First-principles data

Compound	Space group	System	Method	Remark	Result
monoclinic HfO2	P21/c	Mo on Hf's site, charge +1, spin 1/2, about C1 symmetry, nucleus: Mo with 7 O at 1.89 to 2.26 Å, part of the defect and with the most spin	PBEsol on HSE06 geometries	transition-metal guests' couplings missed their lab check; the orbital term is left out, and may be large	isotropic ⁹⁵Mo hyperfine coupling a 58.9 MHz; axial ⁹⁵Mo hyperfine coupling b (A∥ = a + 2b) -33.6 MHz
Sc/Si-terminated ScSi(010) surface with a layer of adsorbed CN (lattice parameters c < a < b)	-	simulation cell of 1.16 nm² in the surface plane	RPBE//rev-vdW-DF2	not checked against measurements; the surface itself rearranges; may be far too high, as forms that rebuild the surface were set aside	integral formation energy per adsorbate at 8.6 nm⁻² coverage, vs. CH4(g), NH3(g) and H2(g) 2.66 eV; integral formation energy per adsorbate at 9.5 nm⁻² coverage, vs. CH4(g), NH3(g) and H2(g) 2.81 eV; integral formation energy per adsorbate at 10.3 nm⁻² coverage, vs. CH4(g), NH3(g) and H2(g) 3.06 eV
AlCl overlayer on Rh(211)	-	simulation cell of 1.07 nm² in the surface plane	optB88-vdW//rev-vdW-DF2	not checked against measurements	average chemisorption or physisorption energy per adsorbate at 0.9 per nm², negative if bound -3.96 eV; average chemisorption or physisorption energy per adsorbate at 2.8 per nm², negative if bound -3.94 eV; average chemisorption or physisorption energy per adsorbate at 4.7 per nm², negative if bound -3.82 eV; average chemisorption or physisorption energy per adsorbate at 7.5 per nm², negative if bound -3.74 eV; average chemisorption or physisorption energy per adsorbate at 9.4 per nm², negative if bound -3.64 eV; average chemisorption or physisorption energy per adsorbate at 11.2 per nm², negative if bound -3.37 eV
NC4H8⁻ formation from SnCl3(NC4H8) by gas-phase DEA with loss of neutral SnCl3	-	ligand: pyrrolidino	ωB97M-V//ωB97X-D3(BJ)	not checked against measurements	thermochemical onset at 0 K 1.97 eV
Sn on Ta's site in amorphous Ta36Si14N50	-	mean over sites	RPBE on r2SCAN geometries	not checked against measurements; a learned potential made the glass; some hops don't start from their lowest state; the glass settled further at some sites; only 1 site gave a value; sites were chosen for an easy hop of the host's atom	dopant–vacancy pair binding energy, adjacent Ta vacancy, positive if attractive 0.87 eV
amorphous indium gallium oxide with an atomic In:Ga ratio of 1:2	-	O atom (bonded to 3 Ga at 1.87 to 1.99 Å), defect-free, melt-quenched sample 2	r²SCAN	such values missed their lab check; a learned potential made the glass	C_Q(¹⁷O) 3.63 MHz; ηQ 0.51
amorphous SiO2 surface with an OH density of 4.1 nm⁻²	-	reaction O-[C5H13O2Si]* + MoOCl4 → O-MoOCl3* + [C5H13O2Si]Cl at a full inhibitor layer of trimethoxy(propyl)silane (bound by Si(nPr)(OMe)3 + H* → SiC5H13O2* + CH4O; 2.8 per nm²), lateral cell area: 1.45 nm²	r2SCAN+rVV10	not checked against measurements; one patch of a glass that a learned potential made; the slab has a lower form	TS energy relative to separated reactants 1.44 eV; energy barrier with respect to the adsorbed state 1.97 eV; ΔE_rxn (separated reactants → adsorbed products) 0.09 eV; reaction energy from the separated reactants to the separated products 0.91 eV
H_i in a-In-Zn-O (In:Zn = 1:2)	-	sample mean	HSE	a learned potential made the glass; the activation energy is too high, to judge by measurements	macroscopic migration barrier, highest saddle on the easiest long-range path minus deepest-site energy, q = +1 1.34 eV